Computed values

Within r2SCAN ΔSCF, a Ga atom (with a share of the trapped electrons; neighbours O at 1.90, 1.97 and 2.02 Å; nearest metal In at 3.17 Å; 1.74 Å from the defect) at an O vacancy (charge 0; the missing O was bonded to 1 In and 2 Ga; nearest metals Ga at 1.7 Å, Ga at 2.0 Å, In at 2.4 Å, In at 2.9 Å and Ga at 3.7 Å) in indium gallium oxide (amorphous, 2 In per 1 Ga) (remark: not checked against measurements; a learned potential made the glass; it may ionize in a larger cell) is found to have a Ga 2p core-level binding energy shift relative to the Ga average in the defect-free film of -0.87 eV.
An O atom (bonded to 2 In and 2 Zn; to 2 In and 3 Zn without the defect; 3.72 Å from the defect) at interstitial H (charge -1; as a hydroxyl; nearest metals In at 2.4 Å, In at 2.6 Å, Zn at 2.7 Å, Zn at 2.7 Å and In at 2.8 Å) in indium zinc oxide (amorphous, 2 In per 1 Zn) was studied in r2SCAN (remark: not checked against measurements; a learned potential made the glass; it may ionize in a larger cell; metals trap two of the electrons, and in HSE06 such forms are almost never as stable as charge +1; without the cell's charged background, about 0.2 eV higher per unit of positive charge; with the core hole its sign may differ), where its initial-state O 1s binding energy relative to the average for oxygen in the defect-free film equals 0.50 eV and its O 1s binding energy shift without final-state effects, relative to the same atom in the absence of the defect equals 0.61 eV.